First-principles data

DFT-r2SCAN gives Pd_Al in ordered Ga0.25Al0.75P (space group P-43m) (atomically ordered alloy) a nearest-neighbour Pd–P distance, charge state +2 of 2.34 Å, a Δr(Pd) from the lattice site, q = +2 of 0.05 Å, a nearest-neighbour Pd–P distance, charge state -2 of 2.36 Å and a Δr(Pd) from the lattice site, q = -2 of 0.02 Å.